Simulation summary

diamond cubic silicon, carbon–chlorine complex (C_Si–Cl_i), spin magnetic moments of 1 and 0 μB in charge states 0 and -1, respectively, metastable in charge state 0 / r²SCAN + one-dimensional multiphonon theory with HSE06 coupling (remark: it has rearranged away from the named sites; from an extrapolated curve; other routes probably dominate; such values missed their lab check badly, and real capture can be far faster) / direct NMP hole capture cross section, 300 K, charge state -1 4.5e-24 cm²
a-SiO2, surface OH number density = 4.1 per nm², etch step (*O)3SiF + HF(g) + NH3(g) → (*O)2SiF2 + *OH + NH3(g) (HF breaking the Si-O back bond, with NH3 as the proton's relay), 1.45 nm² cell, Si site starting with one 1.59 Å bond to F and 1.60, 1.63 and 1.63 Å bonds to O / r²SCAN+rVV10 (remark: this method missed its lab check on barriers; one patch of a glass that a learned potential made; one site of one small amorphous model; the reference surface relaxed to a lower form; the surface is metastable, as it has a lower form) / activation energy from the adsorbed state 0.56 eV / ΔE_TS (relative to the separated reactants) -1.19 eV / reverse barrier from the adsorbed products 0.65 eV
cubic MgO (magnesium oxide) (Fm-3m), manganese on the magnesium site, charge 0, spin 5/2, about Oh symmetry, nucleus: Mn with 6 O at 2.16 Å, part of the defect and with the most spin / DD-PBE0 on HSE06 geometries (remark: not checked against measurements) / ⁵⁵Mn NQCC (eQV_zz/h) 0.00 MHz
ZrF4 (β polymorph), (100) surface, ligand transfer F* + TiBr4 → Br* + TiFBr3, which hands Br to a top Zr atom (originally bonded to 6 F), periodic surface cell, 1.54 nm² in area / HSE06-D3(BJ)//r²SCAN+rVV10 (remark: r2SCAN+rVV10 missed its lab check on barriers; a higher saddle may lie on the way; a more strongly bound state lies off this path; the saddle may be that of another motion) / overall barrier height with desorption, max(E_j − E_i) for state j after state i 0.99 eV
polar orthorhombic HfO2(001) thin film (space group Pca2_1) with nickel-terminated NiSi2(001) top and bottom electrodes shorted together, 8-cation-layer film, CaF2-type NiSi2 electrodes strained to the film's lattice, monodomain, sharp interfaces, polarization referenced to the cubic fluorite phase / LDA on r²SCAN+rVV10 geometries (remark: the same calculation in HSE06 missed its lab check; the electrode is strained by up to 6.7%) / φ_Bp at the interface where P points from the film into the electrode 1.54 eV
Zn_n cluster (n = 2) adsorbed on a 1T-phase PtSe2 monolayer, lowest-energy non-flat-lying structure / r²SCAN+rVV10 / r_min(Zn-Zn) within the cluster 2.58 Å / shortest adsorbate–Se(surface) distance 2.72 Å / Q_Bader of the cluster 0.43 e / Hirshfeld-partitioned net spin moment on the supported cluster 0.0 μB / cluster–support adhesion energy, E_adh (gas-phase cluster fixed in the adsorbed geometry as reference, positive for binding) 0.62 eV
amorphous In-Zn oxide (In:Zn = 5:1), O atom (of a hydroxyl; neighbours In at 2.19 Å (which has 5 O), In at 2.22 Å (6 O), In at 2.44 Å (6 O); H at 0.984 Å; 0.98 Å from the defect) at interstitial H (charge -1; as a hydroxyl; nearest metals In at 2.5 Å, In at 2.6 Å, In at 2.6 Å, In at 2.8 Å and In at 2.9 Å) / HSE06 on r²SCAN geometries (remark: such values missed their lab check; a learned potential made the glass; it may ionize in a larger cell; metals trap two of the electrons, and in HSE06 such forms are almost never as stable as charge +1) / C_Q(¹⁷O) -4.27 MHz / asymmetry parameter of the nuclear quadrupole interaction 0.45
substitutionally Sb-doped MgZnO2 (Pmc21, 12.5% of Zn sites, 2.6×10²¹ cm⁻³), ordered-alloy crystal, periodically repeated neutral dopant, fixed undoped r2SCAN cell, mirror-only (m) site, no spin–orbit coupling / HSE06 on r²SCAN geometries (remark: not checked against measurements; the host is distorted throughout the cell; another form is close in energy, and other methods may prefer it) / computed mean position of the second-lowest majority-spin-channel impurity band within the gap with respect to the valence-band top 3.56 eV / computed bottom of the second-lowest in-gap impurity band in the majority-spin channel, referenced to the valence band maximum 3.35 eV / computed second-lowest majority-spin in-gap impurity band, top above E_VBM 3.72 eV / filling of the second-lowest majority-spin dopant-induced band in the gap 100 % / percentage of the second-lowest majority-spin gap impurity band residing on the Sb atom 53 % / contribution from atoms neighbouring the Sb impurity to the second-lowest-lying majority-spin defect band in the gap 29 %
orthorhombic ordered Mg0.5Zn0.5O (Pmc21), phosphorus on the oxygen site, ordered alloy structure, 2a position with a local environment of 2 Mg and 2 Zn at distances averaging 1.98 Å, growth conditions minimizing the defect formation energy, μ − μ(element) = -1.41 eV for P and -3.28 eV for O / r²SCAN with HSE06 band edges (remark: an unsure finite-size correction; the host itself is unstable; the chemical potentials are unsure; not checked against measurements) / E_f(q = +7, E_F = E_VBM) -4.68 eV
beta-silicon nitride, hafnium–oxygen complex (Hf_Si–O_i), spin magnetic moments of 1 and 0 μB in charge states -1 and -2, respectively, metastable in charge state -1 / r²SCAN (remark: one charge is never the lowest (negative U); from an extrapolated curve; such values missed their lab check) / E_rel (q = -1, from the q = -2 geometry) 0.78 eV / Huang-Rhys parameter for charge state -1, from the relaxed geometry of charge state -2 13
amorphous In-Ga-Zn oxide (In:Ga:Zn = 1:3:2), Ga atom (bonded to 4 O; 2.81 Å from the defect) at an O vacancy holding one H (charge +1; as H on metal; the missing O was bonded to 2 In and 1 Ga; nearest metals In at 1.9 Å, In at 2.1 Å, Ga at 2.8 Å, Zn at 3.3 Å and Ga at 3.4 Å) / r²SCAN (remark: not checked against measurements; a learned potential made the glass; without the cell's charged background, about 0.2 eV higher per unit of positive charge; with the core hole its sign may differ) / initial-state Ga 1s core-level binding energy shift relative to the Ga average in the defect-free film 0.07 eV / Ga 1s binding energy shift in the initial-state approximation, relative to the same atom without the defect 0.43 eV
Al(CH3)ClI adsorbate on D0₂₃-type ZrAl3(110), Al termination / r²SCAN+rVV10//rev-vdW-DF2 (remark: the same calculation in rev-vdW-DF2 missed its lab check; some starts fell apart, so it may be short-lived) / adsorption energy E_ads (negative = bound) -2.11 eV / formation energy with Al(s), CH4(g), HCl(g), HI(g) and H2(g) as reference species -3.54 eV
bare monoclinic HfO2(-111), ligand transfer O* + Hacnac → O-H* + acnac* (acnac = 4-iminopent-2-en-2-olate), which hands acnac to a top Hf atom (originally bonded to 6 O), 1.31 nm² cell / RPBE//r²SCAN+rVV10 (remark: not checked against measurements) / E_ads before reaction (negative = bound) -0.37 eV / ΔE_rxn (separated reactants → product) -0.17 eV / reaction energy from the separated reactants to the product, in the surface's lowest form found -0.53 eV
gas-phase dissociative electron attachment e⁻ + CoCp(C2H4) → Co(C2H4) + Cp⁻ / CCSD(T)//ωB97X-D3(BJ) (remark: not checked against measurements; spin-contaminated; a ground state's spin is unsure) / thermochemical threshold at 0 K 2.50 eV
single Pt atom adsorbed on clean RuAl(110) / rev-vdW-DF2 / closest Al separation at the energetically most favourable adsorption site 2.40 Å / vertical distance above the outermost atom of the clean surface, at the minimum-energy site 1.75 Å / Bader charge at the most stable site -1.08 e / adatom local spin magnetic moment, magnitude, by Hirshfeld analysis at the energetically most favorable site 0.00 μB
sinoite (disilicon dinitride oxide), Ca_i diffusion, path: the lowest for long-range travel along one line, charge +2 / GGA-PBEsol (remark: not checked against measurements) / E_m 0.97 eV / migration volume ΔV_m = ∂E_m/∂P 2.8 Å3 / strain derivative of the migration barrier for biaxial strain in the (001) plane (tensile positive) -30 meV/% / strain sensitivity of the diffusion (migration) barrier, ∂E_m/∂ε, uniaxial stress along [100], tension positive 23 meV/%
aqueous species Ge(C7H4O3)(OH)3⁻, trigonal bipyramidal, singlet, ligand bound by 1 carboxyl O and 1 phenolic O; ligand, in any protonation state: salicylate / B3LYP-D4/C-PCM with no outer waters / Ge–phenolic O bond length 1.838 Å / length of the bond between Ge and the carboxyl O of the ligand 1.947 Å / shortest Ge–O(hydroxide) distance 1.803 Å / longest Ge–O(hydroxide) bond length 1.854 Å
ZrSe2-supported ZrSSe layer (S-Zr-Se bottom to top) under the AbC AbC → AbC BcA sliding transition, site letters run upward, cations lowercase and anions uppercase, layers constrained to equal in-plane lattice constants / HSE06-D3(BJ) on r²SCAN+rVV10 geometries (remark: not checked against measurements) / change in the electrostatic potential discontinuity, top-side minus bottom-side vacuum -57.6 mV / out-of-plane 2D switchable polarisation (magnitude of ΔP_z/2) 0.255 pC/m
gaseous ZrClBr2, name: dibromochlorozirconium / binary-encounter-Bethe (BEB) theory on G0W0 levels//ωB97X-D3(BJ) (remark: not checked against measurements) / Maxwell-averaged electron ionisation rate coefficient ⟨σv⟩ at T_e = 2 eV 5.8e-16 m³/s / Maxwell-averaged electron ionisation rate coefficient ⟨σv⟩ at T_e = 3 eV 4.6e-15 m³/s / Maxwell-averaged electron ionisation rate coefficient ⟨σv⟩ at T_e = 5 eV 2.8e-14 m³/s / Maxwell-averaged electron ionisation rate coefficient ⟨σv⟩ at T_e = 10 eV 1.3e-13 m³/s
bare (001) surface of C54-TiSi2, O atom (bonded to C; one of 2 alike) of intact adsorbed dicobalt hexacarbonyl tert-butylacetylene, adsorption density 0.64 nm⁻² / PBEsol ΔSCF on r²SCAN+rVV10 geometries (remark: its lab check passed, but had no case like this; the thin slab distorts; the surface is metastable, as it has a lower form; partly dissociated, with a bond stretched by over 18%; a charge-transfer final state, so the main line may lie higher) / O 1s BE (vs. E_F, one-point calibration to experiment) 532.81 eV
amorphous InGaZnO4 surface carrying 6.9 × 10¹⁴ OH/cm², band of the Zn-O stretch of O bonded to two Ga and two Zn (mixed with the Zn-C stretch of CH2 bonded to C and Zn; one mode per cell) at the reacting site before the step O-H* + O-ZnEt* → (O)2Zn* + C2H6 (earlier: ZnEt2 binds at O-H and loses Et as C2H6), computational cell 1.2 nm² in area / rev-vdW-DF2 (remark: not checked against measurements; one small patch, and a learned potential made the glass) / IR band intensity per simulation cell (electric field along the surface normal) 4.8 km/mol
a-WO3, one H2 molecule / transition-state theory on PBE0-D3(BJ) on r²SCAN+rVV10 geometries (remark: not checked against measurements; a learned potential made the glass; its cells are open ones, with large voids; may be far too high, as there is hardly a barrier; uncertain by an order of magnitude or more; a real film may be far more permeable; in some cells a lower path may be missing, or the top is approximate, as no saddle converged) / dilute-gas permeability at 25 °C (log10 of the value in mol/(m s Pa), median of 3 cells) -10.8 / dilute-gas permeability at 200 °C (log10 of the value in mol/(m s Pa), median of 3 cells) -10.9 / dilute-gas permeability at 400 °C (log10 of the value in mol/(m s Pa), median of 3 cells) -10.9
the reaction HCOOH* → HCO* + OH* on Mo(321) precovered with 5.4 I per nm², 1.11 nm² cell / rev-vdW-DF2 (remark: this method missed its lab check on clean surfaces' barriers; the layer rearranges into a higher form than its reference, and a lower one may exist; any barrier to entering the layer is left out) / apparent activation energy relative to the gas-phase reactant -0.15 eV
amorphous In2O3, O atom (bonded to 4 In; 3.12 Å from the defect) at interstitial H (charge +1; as a hydroxyl; nearest metals In at 2.4 Å, In at 2.4 Å, In at 2.5 Å, In at 2.7 Å and In at 3.5 Å) / HSE06 on r²SCAN geometries (remark: such values missed their lab check; a learned potential made the glass; the structure isn't a minimum in HSE06; the sign means little, as η is near 1) / C_Q(¹⁷O) 1.54 MHz